a bilayer of WSiGeN4 (N-Ge-N-W-N-Si-N from the bottom) on WSiGeN4 (N-Si-N-W-N-Ge-N from the bottom) sliding from AbBcBbA BcCaCcB to AbBcBbA CaAbAaC stacking (sites lettered from the bottom, anions in capitals) was studied in r2SCAN+rVV10 (remark: not checked against measurements), where its sliding energy barrier per unit area equals 2.063 meV/Å^2, its peak interlayer shear stress τ_max equals 617 MPa, its 2D stiffness coefficient C11 of a single layer equals 547.1 N/m and its 2D stiffness coefficient C12 of a single layer equals 160.5 N/m.